methylated amorphous SiO2 (a model of SiOCH), with 2.8 Si-CH3 and 1.4 OH per nm², reaction CF3C2H4SH → C3H4F3S* + H* (by S-H scission, opening one of the surface's Si-O bonds), 1.45 nm² cell, gas at 10 Pa | transition-state theory on ωB97M-V//r²SCAN+rVV10 (remark: r2SCAN+rVV10 missed its lab check on sticking probabilities; one patch of a glass that a learned potential made; the slab may have a lower form; with estimated vibrations) | log10 of the rate constant from the adsorbed state in s⁻¹ at 250 °C: -3.3
OH-terminated amorphous HfO2 (6.7 OH nm⁻²), reaction [C4H9S]* + Hf(MeCp)2Me(OMe) → Me* + [C4H9S]Hf(MeCp)2(OMe) (Hf(MeCp)2Me(OMe) = methoxo(methyl)bis(methylcyclopentadienyl)hafnium) at a full inhibitor layer of butanethiol (bound by BuSH + OH* → C4H9S* + H2O; 3.3 per nm²), less one molecule per cell,, 1.19 nm² supercell, gas pressure 10 Pa | transition-state theory on optB88-vdW//r²SCAN+rVV10 (remark: not checked against measurements; one patch of a glass that a learned potential made; with estimated vibrations) | log10 of the rate constant from the adsorbed state in s⁻¹ at 250 °C: -3.8
amorphous Ta2O5 with 4.7 OH per nm², reaction HfCp(OMe)3 → Hf(C5H5)(OMe)2* + OMe* (HfCp(OMe)3 = (cyclopentadienyl)trimethoxohafnium), 1.27 nm² cell, gas at 10 Pa | transition-state theory on rev-vdW-DF2//r²SCAN+rVV10 (remark: this method missed its lab check on sticking probabilities; crowded by its periodic images; includes a rearrangement of the surface; one patch of a glass that a learned potential made; the saddle may be that of another motion; the slab has a lower form; with estimated vibrations) | log10 of the rate constant from the adsorbed state in s⁻¹ at 250 °C: 9.9
amorphous Si3N4 with 4.3 NH2 and 4.3 NH per nm², reaction N-H* + MoO2Cl2 → N-MoO2Cl* + HCl at a full inhibitor layer of benzotriazole (bound by benzotriazole + NH2* → C6H4N3* + NH3; 3.4 per nm²), 1.16 nm² cell, gas at 10 Pa | transition-state theory on HSE06-D3(BJ)//r²SCAN+rVV10 (remark: not checked against measurements; a higher saddle may lie on the way; an unconfirmed saddle; its edge-sharing tetrahedra may be unusually reactive; one patch of a glass that a learned potential made; the slab has a lower form; with estimated vibrations) | log10 of the rate constant from the adsorbed state in s⁻¹ at 400 °C: -0.5